DFT results

monoclinic InYO3 (space group Pm, no. 6) by r2SCAN (remark: doubtful: the cell and its end members may not have kept one structure) -> mixing energy relative to Y2O3 and In2O3 in the P21/m structure 19.09 meV/atom